First-principles data

ωB97X-D3(BJ) run on the transition state of the gas-phase ligand exchange Mo(CH3)2F4 + Al(CH3)3 → Mo(CH3)3F3 + Al(CH3)2F, singlet path finished: Al-F distance (forming bond) = 1.89 Å, Mayer bond order of the developing aluminum–fluorine bond = 0.41
ωB97X-D3(BJ) run on reactant adduct in the vapor-phase protolysis step Al(NH2)F2 + NH3 → Al(NH2)2F + HF, singlet finished: d(Al–F) for the bond broken by the reaction = 1.68 Å, Mayer bond order of the Al–F bond broken in the reaction = 1.04, d(H–N) for the bond broken by the reaction = 1.02 Å, Mayer bond order of the H–N bond broken in the reaction = 0.96, Al-N internuclear distance for the bond formed in going from reactants to products = 2.02 Å, aluminum-nitrogen bond order from Mayer analysis for the bond that the reaction forms = 0.56
ωB97X-D3(BJ) run on the transition state of the gas-phase ligand exchange WO(CH3)2F2 + Al(CH3)3 → WO(CH3)3F + Al(CH3)2F, singlet path, step 2 of 2 finished: Al-F internuclear distance for the bond formed in going from reactants to products = 1.71 Å, aluminum-fluorine bond order from Mayer analysis for the bond that the reaction forms = 0.84
ωB97X-D3(BJ) run on intermediate of the vapour-phase ligand exchange MoF5 + Al(N(CH3)2)3 -> Mo(N(CH3)2)F4 + Al(N(CH3)2)2F, doublet, with both the old and the new bonds finished: Al-F internuclear distance for the bond formed in going from reactants to products = 1.79 Å, aluminum-fluorine bond order from Mayer analysis for the bond that the reaction forms = 0.61
ωB97X-D3(BJ) run on reactant-side complex (gas-phase ligand exchange, AlF3 + GeH4 → AlHF2 + GeH3F), singlet finished: d(Al–F) for the bond broken by the reaction = 1.65 Å, Mayer bond order of the Al–F bond broken in the reaction = 1.07, d(Ge–H) for the bond broken by the reaction = 1.58 Å, Mayer bond order of the Ge–H bond broken in the reaction = 0.71, Al-H internuclear distance for the bond formed in going from reactants to products = 1.88 Å, aluminum-hydrogen bond order from Mayer analysis for the bond that the reaction forms = 0.25
ωB97X-D3(BJ) run on homogeneous gas reaction in which AlF3 and SnCl4 swap ligands to yield AlClF2 and SnCl3F finished: Al–F interatomic distance for the bond that reacts in the first reactant = 1.64 Å, Mayer bond order of the first reactant's reacting aluminum–fluorine bond = 1.15, Al partial charge in the first reactant (Hirshfeld scheme) = 0.86 e, R_Sn–Cl (reacting bond in reactant 2) = 2.28 Å, Mayer bond order of the reacting Sn-Cl bond in the second reactant = 1.04, q(Sn) (Hirshfeld, second reactant) = 0.56 e
ωB97X-D3(BJ) run on transition structure for formation of SiH3F and AlH2F via gas-phase ligand exchange of SiH2F2 with AlH3, singlet path finished: Al-F distance (forming bond) = 1.79 Å, Mayer bond order of the developing aluminum–fluorine bond = 0.63